{"formula": "Al6 Co5 Pt1", "sg": "Cmmm", "xc": "DFT-LDA", "density of states within about 0.4 eV of the Fermi energy [states/eV per atom]": 0.578, "spin polarization around the Fermi energy [%]": 5.44, "highest spin moment of any atom [μ_B]": 0.131}
{"formula": "C12H36Br2P4Tc", "sg": "I-42m", "case": "at 3 GPa", "xc": "DFT (PBEsol)", "density of states within about 0.4 eV of the Fermi energy [states/eV per atom]": 0.061, "spin polarization around the Fermi energy [%]": -68.23, "highest spin moment of any atom [μ_B]": 0.879}